First-principles data

crystal  case  theory  remark  adsorption energy relative to that on the clean surface (positive = destabilized) [eV]
BH3 on ruthenium(0001) with a Me-amd precoverage of 3.1 per nm²  1.59 nm² cell, Me-amd: N,N'-dimethylacetamidinate  optB88-vdW//rev-vdW-DF2  the same calculation in rev-vdW-DF2 missed its lab check on clean surfaces; the clean surface's cell may differ in width  0.32
CH3 on acac-precovered Ir(211) (1.6 acac/nm²)  1.82 nm² cell, acac: acetylacetonate  RPBE//rev-vdW-DF2  the same calculation in rev-vdW-DF2 missed its lab check on clean surfaces; the layer has a lower arrangement that the search missed; the search may have missed a lower arrangement of the layer; the clean surface's cell may differ in width  0.16
O(ads) on Mo(321) precovered with acac (C5H7O2) at 1.8 ligands/nm²  1.67 nm² cell, acac: acetylacetonate  optB88-vdW//rev-vdW-DF2  the same calculation in rev-vdW-DF2 missed its lab check on clean surfaces; the layer has a lower arrangement that the search missed; the clean surface's cell may differ in width  -0.12